Calculations on ErNi2Si2 (I4/mmm) with DFT (r2SCAN) yield a formation energy of -0.88 eV per atom.